Calculated properties

1. α-Ga2O3 (R-3c) with Ta/(Ta+Ga) = 6.25% (2.6×10²¹ cm⁻³), periodic array of neutral dopants, at the undoped r2SCAN lattice, no spin-orbit coupling: r2SCAN (remark: not checked against measurements; dopant states pin the Fermi level, so the carrier count is an estimate) first moment of the lowest majority-spin Ta d conduction-band level above the VBM 4.66 eV, minimum energy of the lowest spin-majority Ta d level in the CB, measured from the valence band maximum 4.60 eV, top of the lowest Ta d level for majority spin inside the conduction band, VBM-referenced 4.74 eV, occupancy of the lowest majority-spin Ta d level in the conduction band 84 %, percentage of the lowest majority-spin Ta d level in the conduction band residing on Ta 76 %
2. silanol-terminated SiO2(101) in the α-cristobalite structure, α_OH = 4.9 OH/nm² (single silanols only), reaction O-Co(C5H5)* + H2O2 → O-Co(OOH)* + CpH (co-reactant's ligand exchange; following O-H* + CoCp2 → O-Co(C5H5)* + CpH; the grafted Co is bonded to one O and one OH of the surface), 1.63 nm² cell: transition-state theory on RPBE//r²SCAN+rVV10 (remark: r2SCAN+rVV10 missed its lab check on barriers; a lower path may exist; a spin crossing wasn't calculated; the reference surface isn't in its lowest form; the reference surface relaxed to a lower form; the surface rearranged as it relaxed) log10 k_ads→TS (k in s⁻¹) at 300 °C 5.0, log10 k_ads→TS (k in s⁻¹) at 400 °C 6.3
3. monoclinic Ga2O3, Cd dopant on a Ga site (Cd_Ga), on the Ga site with 6 O neighbours at a mean 2.00 Å, net spin 1 μB at charge 0 and 0 μB at charge -1: r2SCAN (remark: such barriers missed their lab check, and real ones can be far lower) classical e⁻ capture barrier (CCD curve crossing, q_initial = 0) 1.32 eV
4. polar o-ZrO2 with 6.25% of the cations replaced by Lu and 1.56% of the O sites left vacant as compensation, (001) film at +2% biaxial strain, one quasi-random Zr30Lu2O63 cell, uniform polarization reversal with the polar and spacer layers swapping roles: HSE06 on r²SCAN+rVV10 geometries (remark: not checked against measurements; the path passes a structure below both polar states; may be too low, as this method's own top may lie elsewhere) ΔE_sw (switching barrier) 6.0 meV per formula unit
5. clean In0.5Ga0.5As(110) surface, etch step (*As)2(*AsBr)InBr → the surface without it + InBr(g) (InBr leaving; once the site has reacted with 1 Br2), 1.46 nm² cell: r²SCAN+rVV10 (remark: it's only for a move to another site; the alloy is an ordered stand-in; the saddle may be that of another motion) net Bader charge on the reacting In atom at the saddle point 0.75 e
6. clean monoclinic HfO2(001) surface, etch step CH2F2(g) → CH2F (on 1 Hf and 1 O) + F (on 2 Hf), with the surface's Hf-O parted (CH2F2 breaking its C-F bond), 1.06 nm² cell: rev-vdW-DF2//r²SCAN+rVV10 (remark: not checked against measurements; the surface is metastable, as it has a lower form) ΔE‡ relative to the adsorbed state 0.98 eV, transition state energy with respect to the separated reactants 0.37 eV, energy barrier for the back reaction 3.42 eV
7. substitutional gallium (Ga_Al) near the interface in an amorphous Al2O3-on-InGa3Zn2O8 stack, both layers amorphous, 0.3 Å into the amorphous Al2O3 from interface 2, at a site bonded to 4 O: HSE06 (remark: one site in one model) M_tot (spin) for charge state +1 1 μ_B, shortest interatomic distance from the Ga atom to a bonded neighbour, O, charge state +1 1.799 Å, intrinsic atomic orbital (IAO) partial charge of Ga in charge state +1 1.17 e, Hirshfeld spin population of the most spin-polarized atom, O, charge state +1 0.47 μ_B
8. single Cr atom adsorbed at a close-packed step of Ir(100): transition-state theory on RPBE with r²SCAN+rVV10's prefactor (remark: the same calculation in r2SCAN+rVV10 missed its lab check on barriers; the prefactor is assumed, and may be tenfold off) step-down rate per path via exchange with a step-edge atom at 25 °C 1e-08 s⁻¹, step-down rate per path via exchange with a step-edge atom at 100 °C 0.00015 s⁻¹, step-down rate per path via exchange with a step-edge atom at 250 °C 7.7 s⁻¹, step-down rate per path via exchange with a step-edge atom at 400 °C 3200 s⁻¹
9. 4H-SiC in P63mc, B on Si's site next to interstitial O, 4H polytype, charge 0, C1 but nearly Cs symmetry, local vibrational mode: the 2nd highest of 3: r2SCAN wave number within the harmonic approximation 1040 1/cm, harmonic local-mode frequency with boron-10 substituted for the defect's boron-11 atom 1065 1/cm
10. CoCl2(10-14) with one added CoCl2 unit, reaction Co(PEt3)2* + 2 Cl* → CoCl2(PEt3)2(g) at the added Co atom (originally bonded to 4 Cl), 1.49 nm² cell: HSE06-D3(BJ)//r²SCAN+rVV10 (remark: not checked against measurements; another spin state is close in energy) desorption energy (E_des) of the etch product 2.03 eV
11. substrate-free HfO2 film 6 cation layers thick, cut parallel to the (001) plane of the monoclinic P21/c crystal, 2×1 cell, bare, doped with 1 Ce for Hf per 53 Å² cell, dopants in the second cation layer: one-shot HSE06 on r²SCAN+rVV10 orbitals and geometries (remark: not checked against measurements; the k-mesh can miss a band edge) dopant-side surface ionization potential 8.15 eV, ionization energy (IE) on the side opposite the dopants 8.17 eV, surface electron affinity on the side of the slab closer to the dopants 3.54 eV, EA (far face) 3.57 eV, computed E_g (counting any surface states) 4.61 eV
12. Al(CH3)2Cl* ⟶ Al(CH3)Cl* + CH3* on Al/Ir-terminated IrAl(110) with an F areal density of 9.8 atoms per nm², 1.02 nm² cell: RPBE//rev-vdW-DF2 (remark: the surface itself rearranges; the layer rearranges into a higher form than its reference, and a lower one may exist; an adsorbed state may be short-lived; it may split as it lands; the layer has a lower arrangement that the search missed; the barrier may be too high, as the path starts above the reactants' lowest state; the saddle has no imaginary mode on a rigid slab; the search may have missed a lower arrangement of the layer; may include a further rebuilding of the surface; an earlier saddle may be higher; further bonds break past the saddle) activation energy from the adsorbed reactant 0.50 eV